DFT results

At the HSE06 level, In substituting for Ga (4-fold site) in Ga4AlN3P2 (C2) (1 in 12) shows a substitution energy of 1.1 eV.